D022 tantalum trialuminide | GGA-PBEsol | length of lattice vector a: 3.829 Å | c-axis lattice parameter: 8.503 Å | density: 6.978 g cm⁻³ | mean distance to the closest neighbouring atom: 2.707 Å | shortest Al nearest-neighbour distance: 2.707 Å | longest Al–neighbour distance in the first coordination sphere: 2.861 Å [experiment: a = 3.84, c = 8.56 Å (DO22), density = 7.02 g/cm³ (given as specific gravity)]